First-principles data

At the optB88-vdW level, RhLi7 in Fm-3m shows a density of states within about 0.2 eV of the Fermi energy of 0.393 states/eV per atom.